| Compound | Symmetry | System | Functional | Remark | Result | lab value |
|---|---|---|---|---|---|---|
| WMo3S6Se2 | Cm | under an applied pressure of 4 GPa | r2SCAN+D3(BJ) | - | theoretical smallest direct gap 1.530 eV | - |
| K4AgAuBiSb | Cm | - | PBEsol | - | D_calc 4.891 g cm⁻³; ⟨dNN⟩ 3.122 Å; unit-cell edge length a 8.093 Å; lattice parameter b 10.52 Å; lattice parameter c 6.317 Å; angle between the a and c axes of the conventional cell 90.56 ° | - |
| fluorite-type CoSi2 | Fm-3m | - | r2SCAN+rVV10 | - | density of states N(E) averaged over approximately EF ± 0.2 eV 0.319 states/eV per atom; average vF 7.931 10⁵ m/s | - |
| Zr2PtNiSn2 | R3m | -3% uniaxial strain along [1-100] | PET-MAD-S 1.6 (machine-learned potential) | - | volume 20.1 Å³ per atom | - |
| Hf3TiN4 | R-3m | under biaxial strain of +2% in the (0001) plane | r2SCAN | - | density of states N(E) averaged over approximately EF ± 0.2 eV 0.318 states/eV per atom; ΔE vs. the undeformed cell 12.88 meV atom⁻¹; half-trace of the in-plane stress tensor (compression negative) 9.440 GPa | - |
| ZnHgBr4 | - | two-dimensional (2D) nanosheet, biaxial in-plane strain ε = +2.4% | SCAN | - | orientationally averaged effective hole mass (harmonic average) 0.870 m0; ΔE vs. the undeformed cell 6.279 meV atom⁻¹; mean in-plane stress (σxx + σyy)/2 (negative in compression) 1.013 N/m | - |
| LiCr3O8 | Pnnm | +1% uniaxial strain parallel to [001] | PBEsol | not the ground state | highest spin moment of any atom 2.084 μB; ΔE vs. the undeformed cell 0.596 meV atom⁻¹; stress along the uniaxial loading direction (positive for tension) 1.700 GPa | - |
| oP10-FeB4 | - | under biaxial strain of -1.5% in the (010) plane | PET-OMAD-S (machine-learned potential) | - | ΔE vs. the undeformed cell 5.058 meV atom⁻¹; half-trace of the in-plane stress tensor (compression negative) -7.846 GPa | - |
| Ag5NiSn2 | Pm | - | PBE | doubtful: it includes the strain energy of another functional's geometry | enthalpy of formation 0.08 eV per atom | - |
| SiH4 | Cmcm | - | r2SCAN+rVV10 | - | theoretical energy gap 0.00 eV | - |
| Mg3SSe2 | P3m1 | - | LDA (VWN) | - | CBM effective mass 0.20 m0 | - |
| CsKFe4As4 | Cmmm | -2.25% uniaxial strain parallel to [100] | rSCAN | - | density of states N(E) averaged over approximately EF ± 0.2 eV 0.593 states/eV per atom; spin polarisation in the vicinity of the Fermi level 23.13 %; highest spin moment of any atom 1.652 μB | - |
| InS | Fm-3m | constrained to the InSe lattice | PBEsol | - | density of states N(E) averaged over approximately EF ± 0.2 eV 0.543 states/eV per atom; average vF 7.141 10⁵ m/s; single-crystal elastic constant C11 30.46 GPa; single-crystal elastic constant C12 41.36 GPa; single-crystal elastic constant C44 19.47 GPa | - |
| CaH4MgO4 | - | sheet | r2SCAN | - | EA 0.81 eV | - |
| Ag2MgHgAs2S6 | P1 | +1.5% uniaxial strain parallel to [100] | r2SCAN | - | volume 22.4 Å³ per atom | - |
| Fe2Co5Cu3 | P3m1 | on the lattice of Fe2Co5Pd3 | PBEsol | - | density of states N(E) averaged over approximately EF ± 0.2 eV 1.004 states/eV per atom; spin polarisation in the vicinity of the Fermi level -64.69 %; highest spin moment of any atom 2.567 μB | - |
| Na2MgCd | P6_3/mmc | under uniaxial strain of +4.5% in the [1-100] direction, other dimensions fixed | MACE-MPA-0 (machine-learned potential) | - | frequency of the lowest Γ-point optical mode (negative values denote imaginary frequencies) 37.19 cm⁻¹ | - |
| In3GaAsSb3 | Pmm2 | +1.6% uniaxial strain along [010] | PET-OMat-S (machine-learned potential) | - | volume 33.4 Å³ per atom | - |
| Y3TlZnP4 | P-43m | under biaxial strain of -0.8% in the (001) plane | PBE | - | static relative permittivity 12.2 | - |
| Ca6N2SbAs | Fm-3m | +2.4% biaxial strain in the (110) plane, other dimensions held | PET-OMat-S (machine-learned potential) | - | ΔE vs. the undeformed cell 11.47 meV atom⁻¹; half-trace of the in-plane stress tensor (compression negative) 3.208 GPa | - |
| PtInGa | F-43m | - | PET-OMAD-S (machine-learned potential) | without LO-TO splitting | maximum zone-center phonon frequency (no LO-TO splitting) 160 cm⁻¹ | - |
| FeTeSe | Pmn2_1 | under biaxial strain of -1% in the (001) plane | PBE | - | volume 18.6 Å³ per atom | - |
| willemite-II Si3N4 | - | -1.5% uniaxial strain parallel to [001] | PBE | - | theoretical smallest direct gap 4.210 eV | unstrained Si3N4 (γ, spinel, Fd-3m): band gap 5.05 eV (direct) |
| MgCdZn2O4 | P3m1 | P3m1 configuration, 40% heteroatomic pairs | LDA | - | volume 12.6 Å³ per atom | - |